a parallel bilayer of SnS2 in AbC CaB stacking (registry given bottom first, anions in caps) was studied in rev-vdW-DF2 (remark: not checked against measurements; sensitive to the choice of valence shells), where its stacking energy relative to AbC AbC equals 83.07 meV per unit cell and its spacing of the atomic planes bounding the van der Waals gap equals 3.682 Å.
Within r2SCAN+rVV10, a parallel bilayer of ZrSe2 in AbC BcA stacking (sites lettered from the bottom, anions in capitals) (remark: not checked against measurements) is found to have a stacking energy relative to AbC AbC of 28.17 meV per unit cell.
a parallel bilayer of HfSe2 on ZrSe2 in AbC BcA stacking (sites lettered from the bottom, anions in capitals, strained to a common lattice) was studied in rev-vdW-DF2 (remark: not checked against measurements; sensitive to the choice of valence shells), where its stacking energy relative to AbC AbC equals 36.28 meV per unit cell and its spacing of the atomic planes bounding the van der Waals gap equals 3.176 Å.
a parallel bilayer of SnSe2 on HfSe2 in AbC CaB stacking (site letters run upward, cations lowercase and anions uppercase, layers constrained to equal in-plane lattice constants) was studied in DFT (LDA) (remark: not checked against measurements), where its stacking energy relative to AbC AbC equals 83.41 meV per unit cell, its spacing of the atomic planes bounding the van der Waals gap equals 3.558 Å and its potential step (top vacuum minus bottom vacuum) equals 120.6 mV.
a parallel bilayer of PtS2 on HfS2 in AbC CaB stacking (site letters run upward, cations lowercase and anions uppercase, layers constrained to equal in-plane lattice constants) was studied in HSE06-D3(BJ) on r2SCAN+rVV10 geometries (remark: not checked against measurements; sensitive to the layer spacing, which this method didn't relax), where its stacking energy relative to AbC AbC equals 143.49 meV per unit cell.
a parallel bilayer of SnS2 on ZrS2 with its upper layer shifted 1/6 of the cell's long diagonal from AbC CaB stacking (sites lettered from the bottom, anions in capitals, strained to a common lattice, AbC AbC is at 1/3) was studied in r2SCAN+rVV10 (remark: not checked against measurements), where its stacking energy relative to AbC AbC equals 47.63 meV per unit cell, its spacing of the atomic planes bounding the van der Waals gap equals 3.386 Å and its potential step (top vacuum minus bottom vacuum) equals 71.7 mV.
Within r2SCAN+rVV10, a parallel bilayer of PtSe2 on HfS2 with its upper layer shifted 5/12 of the cell's long diagonal from AbC CaB stacking (sites lettered from the bottom, anions in capitals, strained to a common lattice, AbC AbC is at 1/3) (remark: not checked against measurements) is found to have a stacking energy relative to AbC AbC of 11.02 meV per unit cell, a spacing of the atomic planes bounding the van der Waals gap of 3.136 Å and a potential step (top vacuum minus bottom vacuum) of -18.7 mV.
Within r2SCAN+rVV10, a parallel bilayer of SnSe2 with its upper layer shifted 5/12 of the cell's long diagonal from AbC CaB stacking (sites lettered from the bottom, anions in capitals, AbC AbC is at 1/3) (remark: not checked against measurements) is found to have a stacking energy relative to AbC AbC of 12.17 meV per unit cell and a spacing of the atomic planes bounding the van der Waals gap of 3.189 Å.
a parallel bilayer of SnS2 on HfS2 in AbC CaB stacking (site letters run upward, cations lowercase and anions uppercase, layers constrained to equal in-plane lattice constants) was studied in DFT (LDA) (remark: not checked against measurements), where its stacking energy relative to AbC AbC equals 70.61 meV per unit cell, its spacing of the atomic planes bounding the van der Waals gap equals 3.478 Å and its potential step (top vacuum minus bottom vacuum) equals 131.7 mV.
a parallel bilayer of PtSe2 on ZrS2 midway between AbC AbC and AbC BcA stacking (site letters run upward, cations lowercase and anions uppercase, layers constrained to equal in-plane lattice constants) was studied in optB86b-vdW (remark: not checked against measurements; sensitive to the choice of valence shells), where its stacking energy relative to AbC AbC equals 29.68 meV per unit cell and its spacing of the atomic planes bounding the van der Waals gap equals 3.080 Å.
a parallel bilayer of PtS2 with its upper layer shifted 1/6 of the cell's long diagonal from AbC CaB stacking (sites lettered from the bottom, anions in capitals, AbC AbC is at 1/3) was studied in r2SCAN+rVV10 (remark: not checked against measurements), where its stacking energy relative to AbC AbC equals 70.44 meV per unit cell and its spacing of the atomic planes bounding the van der Waals gap equals 3.409 Å.
Within HSE06-D3(BJ) on r2SCAN+rVV10 geometries, a monolayer of PtSe2 stacked on an identically oriented HfSe2 monolayer in the AbC BcA arrangement (site letters run upward, cations lowercase and anions uppercase, layers constrained to equal in-plane lattice constants) (remark: not checked against measurements; sensitive to the layer spacing, which this method didn't relax) is found to have a stacking energy relative to AbC AbC of 42.84 meV per unit cell.
Within optB86b-vdW, a parallel bilayer of HfS2 in AbC BcA stacking (sites lettered from the bottom, anions in capitals) (remark: not checked against measurements; sensitive to the choice of valence shells) is found to have a stacking energy relative to AbC AbC of 24.93 meV per unit cell and a spacing of the atomic planes bounding the van der Waals gap of 3.101 Å.